First-principles data

When the etch step (*O)SiF3 + CH3F(g) → *OCH3 + SiF4(g) (CH3F breaking the last Si-O back bond; once the site has reacted with 2 HF) on a-SiO2 with 4.1 surface OH sites per nm² (scission of the 1.60 Å bond at the Si with starting bonds Si-F 1.56, 1.57, 1.57 Å and Si-O 1.60 Å, in-plane cell area 1.45 nm²) is calculated with HSE06-D3(BJ)//r2SCAN+rVV10 with a CCSD(T) cluster correction (remark: r2SCAN+rVV10 missed its lab check on barriers; one patch of a glass that a learned potential made; one site of one small amorphous model; the surface is metastable, as it has a lower form), the reaction barrier measured from the adsorbed initial state is 2.46 eV, the transition state energy E_TS referenced to the free reactants is 2.12 eV, the energy barrier for the back reaction from the adsorbed product complex is 2.33 eV and the effective barrier (largest energy rise from an earlier to a later state along the pathway, including desorption) is 2.46 eV.